First-principles data

Compound & Symmetry & Method & Remark & Energy of mixing from MnAlGe and MnAlSi in the P4/nmm structure [meV/atom] \\
\hline
Al$_{4}$Ge$_{3}$Mn$_{4}$Si & I4mm, No. 107 & r²SCAN & doubtful: it includes the strain energy of another functional's geometry & 9.812 \\